First-principles data

Within PBE0-D3(BJ), the gas-phase reaction LaMe3 → LaMe2 + Me is found to have a La-L bond length in the reactant (L = leaving ligand, bound through C) of 2.460 Å, a Wiberg-Mayer bond order to the leaving group (total) of 0.88, a relaxed force constant of the dissociating bond of 121 N/m, a net charge on the dissociating ligand in the undissociated reactant from Bader analysis of -0.63 e and an electronic bond dissociation energy without fragment relaxation of 302 kJ/mol.